ordered SrMo0.5W0.5O3 (#2) | TPSS (remark: doubtful: it includes the strain energy of another functional's geometry) | energy of mixing from SrMoO3 and SrWO3 in the C2/m structure: -14.70 meV/atom